LDA run on SnTiS4 (#74) finished: lowest optical phonon at the zone centre (negative if imaginary) = -142.3 cm⁻¹
MACE-MPA-0 (machine-learned potential) run on Ti4ZrHfN6 (#12) finished: lowest optical phonon at the zone centre (negative if imaginary) = 123.8 cm⁻¹
PET-MAD-S 1.6 (machine-learned potential) run on GaInNAs (#156) finished: lowest optical phonon at the zone centre (negative if imaginary) = 64.08 cm⁻¹
MACE-MPA-0 (machine-learned potential) run on PdFe2Ru (#123) (remark: not the ground state) finished: lowest optical phonon at the zone centre (negative if imaginary) = 112.1 cm⁻¹
SevenNet-l3i5 (machine-learned potential) run on AlGaTeO6 (#113) finished: lowest optical phonon at the zone centre (negative if imaginary) = 125.7 cm⁻¹
PBEsol run on Nb2VSi6 (C222) finished: lowest optical phonon at the zone centre (negative if imaginary) = 145.9 cm⁻¹
SevenNet-l3i5 (machine-learned potential) run on Ba2Bi2O2Se3 (C2/m) finished: lowest optical phonon at the zone centre (negative if imaginary) = 41.51 cm⁻¹
LDA run on Ti2SiGe (#12) finished: lowest optical phonon at the zone centre (negative if imaginary) = 79.56 cm⁻¹